Calculated properties

orthorhombic CaF₂, under 2.5 GPa | WC (remark: doubtful: it includes the strain energy of another functional's geometry) | relative enthalpy ΔH (vs. fluorite phase) 25.64 meV per atom